Computed values

1. layer of Pt₃Pd on the (111) face of rhodium (strain +0.8%, temperature 90 °C): VASP (RPBE) d-band centroid -2.27 eV, lowest swap energy with the first subsurface layer 0.33 eV, stretching frequency ν(M–CO) at the on-top site 479 1/cm, desorption temperature (Td) 332 K, coverage of CO 0.25 ML
2. Pt/Rh/Ru(0001) surface strained by −0.3%: VASP (RPBE) d-band centroid -2.25 eV, lowest swap energy with the first subsurface layer 0.40 eV, vertical distance of OH above the scaling line 0.27 eV, ORR overpotential 0.402 V, overpotential for H₂ evolution 0.02 V
3. Au₃Pd/Re/Pt(111) at 200 °C: RPBE d-band centroid -3.88 eV, lowest swap energy with the first subsurface layer 1.40 eV
4. Pd₃Au on Ir(111) with an applied strain of +1%: VASP (RPBE) d-band centroid -1.96 eV, lowest swap energy with the first subsurface layer 1.00 eV, vertical distance of OH above the scaling line 0.09 eV, ORR overpotential 0.627 V
5. Ir(111)-supported Cu₃Rh with an intermediate rhodium layer (strain +1%, temperature 250 °C): our DFT code (PBE) d-band centroid -2.07 eV, lowest swap energy with the first subsurface layer 0.36 eV, ΔE_ads(CO) -2.17 eV, stretching frequency ν(M–CO) at the on-top site 494 1/cm, C–O stretch frequency of on-top CO 2010 1/cm
6. layer of Ir₃Os on the (111) face of iridium (strain +2%, temperature 200 °C): VASP (RPBE) d-band centroid -2.03 eV, lowest swap energy with the first subsurface layer -0.36 eV, ΔE_ads(CO) -1.76 eV, stretching frequency ν(M–CO) at the on-top site 482 1/cm, C–O stretch frequency of on-top CO 2025 1/cm
7. Au/Ir/Pd(111) surface strained by +0.3%: our DFT code (PBE) d-band centroid -3.77 eV, lowest swap energy with the first subsurface layer 0.42 eV, ORR overpotential 0.673 V, dissolution potential (E_diss) 1.60 V
8. −2%-strained Ru/Re(0001) at 100 °C: RPBE d-band centroid -1.64 eV, lowest swap energy with the first subsurface layer 0.46 eV, ΔE_ads(CO) -1.37 eV
9. (111) surface of rhodium strained by −1%: VASP (RPBE) d-band centroid -1.80 eV, lowest swap energy with the first subsurface layer 0.00 eV, ORR overpotential 1.15 V, overpotential for H₂ evolution 0.15 V
10. (111) surface of gold strained by −2%: our DFT code (PBE) d-band centroid -3.47 eV, lowest swap energy with the first subsurface layer 0.00 eV, vertical distance of OH above the scaling line 0.21 eV, ORR overpotential 0.960 V
11. Ir(111)-supported Pt₃Ga with an intermediate rhenium layer (strain +1.2%, temperature 150 °C): VASP (RPBE) d-band centroid -2.71 eV, lowest swap energy with the first subsurface layer 1.09 eV, ΔE_ads(CO) -1.04 eV, stretching frequency ν(M–CO) at the on-top site 442 1/cm, C–O stretch frequency of on-top CO 2066 1/cm
12. Cu₃Ru on Rh(111) with an applied strain of −1%: our DFT code (PBE) d-band centroid -2.28 eV, lowest swap energy with the first subsurface layer -0.56 eV, vertical distance of OH above the scaling line -0.13 eV, ORR overpotential 1.77 V
13. Pd(111)-supported Pt₃Sn with an intermediate rhenium layer (strain +1.2%, temperature 150 °C): VASP (RPBE) d-band centroid -2.65 eV, lowest swap energy with the first subsurface layer 0.40 eV, ΔE_ads(CO) -0.839 eV, stretching frequency ν(M–CO) at the on-top site 429 1/cm, C–O stretch frequency of on-top CO 2053 1/cm
14. Ir(111)-supported Pd₃Rh with an intermediate platinum layer (strain +1.4%, temperature 50 °C): our DFT code (PBE) d-band centroid -2.05 eV, lowest swap energy with the first subsurface layer -0.50 eV, ΔE_ads(CO) -2.10 eV, stretching frequency ν(M–CO) at the on-top site 512 1/cm, C–O stretch frequency of on-top CO 2019 1/cm